First-principles data

- monoclinic HfO2 (P21/c), C on O's site next to Lu on Hf's site, charge +2, spin 1/2, on the O site with 3 Hf at a mean 2.08 Å, about C1 symmetry, nucleus: C with 2 O at 1.37 to 1.41 Å, 2 Hf at 2.30 to 2.50 Å and 1 Lu at 2.65 Å, part of the defect and with the most spin: r2SCAN on HSE06 geometries spin-up minus spin-down electron count in the atom's Voronoi cell 0.537 electrons
- cassiterite (tin dioxide), Nb–Zn complex (Nb<sub>Sn</sub>–Zn<sub>Sn</sub>), charge 0, spin 1/2, about Cs symmetry, nucleus: Sn with 6 O at 2.05 to 2.07 Å, 4.8 Å from the atom with the most spin, mean of 2 alike: PBEsol on HSE06 geometries spin-up minus spin-down electron count in the atom's Voronoi cell -0.001 electrons
- 4H-silicon carbide, Ga–Mg complex (Ga<sub>Si</sub>–Mg<sub>Si</sub>), 4H polytype, charge -1, spin 1, on the hexagonal site of Si and the quasi-cubic site of Si, about C1 symmetry, nucleus: Si with 4 C at 1.85 to 1.89 Å, 3.76 Å from the atom with the most spin: HSE06 (remark: the ground state is unsure) spin-up minus spin-down electron count in the atom's Voronoi cell 0.002 electrons, site-projected net spin of s character (PAW sphere) -0.003 electrons, p-orbital spin population in the atom's PAW sphere -0.006 electrons, N<sub>d</sub>↑ − N<sub>d</sub>↓ in the atom's PAW sphere 0.010 electrons
- diamond cubic Si (Fd-3m), Pt on Si's site next to Sn on Si's site, charge -1, spin 1/2, about C1 symmetry, nucleus: Pt with 3 Si at 2.31 Å and 1 Sn at 2.56 Å, part of the defect and with the most spin: PBEsol on HSE06 geometries (remark: not a gapped ground state in this method; sensitive to the k-mesh) spin-up minus spin-down electron count in the atom's Voronoi cell 0.094 electrons
- zinc-blende GaAs (F-43m), interstitial W, charge +1, spin 1/2, about C3v symmetry, nucleus: Ga with 4 As at 2.40 to 2.59 Å and 1 W at 2.58 Å, 2.58 Å from the atom with the most spin, mean of 3 alike: HSE06 spin-up minus spin-down electron count in the atom's Voronoi cell 0.005 electrons, site-projected net spin of s character (PAW sphere) -0.003 electrons, p-orbital spin population in the atom's PAW sphere -0.006 electrons, N<sub>d</sub>↑ − N<sub>d</sub>↓ in the atom's PAW sphere 0.006 electrons
- monoclinic zirconia, Ga substitutional on Zr (Ga<sub>Zr</sub>), charge 0, spin 1/2, about C1 symmetry, nucleus: Zr with 7 O at 2.03 to 2.28 Å, 2.28 Å from the atom with the most spin: PBEsol on HSE06 geometries (remark: a lower, rearranged state exists) spin-up minus spin-down electron count in the atom's Voronoi cell -0.011 electrons
- α-Al2O3 (R-3c), Nb on Al's site, charge 0, spin 1, about C3 symmetry, nucleus: Al with 6 O at 1.84 to 1.98 Å, 3.57 Å from the atom with the most spin, mean of 3 alike: r2SCAN on HSE06 geometries spin-up minus spin-down electron count in the atom's Voronoi cell 0.004 electrons
- A-lanthanum oxide, Si–O complex (Si<sub>La</sub>–O<sub>i</sub>), charge +2, spin 1/2, about Cs symmetry, nucleus: La with 7 O at 2.31 to 2.73 Å, 3.3 Å from the atom with the most spin, mean of 2 alike: HSE06 spin-up minus spin-down electron count in the atom's Voronoi cell 0.001 electrons, p-orbital spin population in the atom's PAW sphere 0.001 electrons, N<sub>d</sub>↑ − N<sub>d</sub>↓ in the atom's PAW sphere -0.001 electrons, f-orbital spin population in the atom's PAW sphere 0.001 electrons